Simulation summary

| compound | system | method | remark | result |
|---|---|---|---|---|
| Sc–Co pair (neutral atoms, isolated) | lowest-lying state found, central collision (b = 0), energy in the centre-of-mass frame | scalar-relativistic MP2 | not checked against measurements; far from CCSD(T), as second order isn't enough | distance of closest approach (at 1 eV) 1.301 Å; distance of closest approach (at 3 eV) 1.274 Å; distance of closest approach (at 10 eV) 1.202 Å; distance of closest approach (at 30 eV) 1.078 Å |
| Cu–Ga pair (neutral atoms, isolated) | lowest-lying state found, central collision (b = 0), energy in the centre-of-mass frame | scalar-relativistic MP2 | not checked against measurements | distance of closest approach (at 1 eV) 1.711 Å; distance of closest approach (at 3 eV) 1.619 Å; distance of closest approach (at 10 eV) 1.444 Å; distance of closest approach (at 30 eV) 1.233 Å |
| Ge–Tl pair (neutral atoms, isolated) | lowest-lying state found, central collision (b = 0), energy in the centre-of-mass frame | scalar-relativistic MP2 | not checked against measurements | distance of closest approach (at 300 eV) 0.932 Å |
| Co–Cu pair (neutral atoms, isolated) | lowest-lying state found, central collision (b = 0), energy in the centre-of-mass frame | scalar-relativistic LDA | not checked against measurements | distance of closest approach (at 1000 eV) 0.527 Å; distance of closest approach (at 3000 eV) 0.3766 Å |
| Ga–Xe pair (neutral atoms, isolated) | lowest-lying state found, central collision (b = 0), energy in the centre-of-mass frame | scalar-relativistic PBE0 | not checked against measurements | distance of closest approach (at 1000 eV) 0.656 Å; distance of closest approach (at 3000 eV) 0.4654 Å |
| Mo–Ir pair (neutral atoms, isolated) | lowest-lying state found, central collision (b = 0), energy in the centre-of-mass frame | scalar-relativistic MP2 | not checked against measurements; lacks spin-orbit coupling, which matters here | distance of closest approach (at 30 eV) 1.373 Å; distance of closest approach (at 100 eV) 1.163 Å |
| an isolated pair of neutral He and Ag atoms | lowest electronic state found, head-on collision, by centre-of-mass energy | scalar-relativistic CCSD(T) | not checked against measurements | distance of closest approach (at 1000 eV) 0.2754 Å; distance of closest approach (at 3000 eV) 0.1552 Å |
| Ag–I pair (neutral atoms, isolated) | lowest-lying state found, central collision (b = 0), energy in the centre-of-mass frame | scalar-relativistic MP2 | not checked against measurements | distance of closest approach (at 1 eV) 1.946 Å; distance of closest approach (at 3 eV) 1.866 Å; distance of closest approach (at 10 eV) 1.699 Å; distance of closest approach (at 30 eV) 1.486 Å; distance of closest approach (at 100 eV) 1.225 Å |